Computed values

RhSrAs [P2₁3]
functional: HSE06
computed VBM–CBM gap: 0.00 eV

Ga₃Lu₂La₃O₁₂ garnet
functional: HSE06
computed VBM–CBM gap: 4.76 eV

CrGa₂S₄ [C2/m]
functional: r2SCAN+rVV10
computed VBM–CBM gap: 0.15 eV

AlNaS₂ [R3̄m]
functional: HSE06
computed VBM–CBM gap: 3.57 eV

Ho₂Ge₂O₇ [Fd3̄m]
functional: HSE06
remark: 4f levels left out
computed VBM–CBM gap: 5.26 eV

Ba5Ge4S3 [P21/m]
functional: r2SCAN
computed VBM–CBM gap: 0.94 eV

TaS [I41md]
functional: r2SCAN+rVV10
computed VBM–CBM gap: 0.00 eV

Y5TaWO12 [P-1]
functional: r2SCAN
computed VBM–CBM gap: 1.35 eV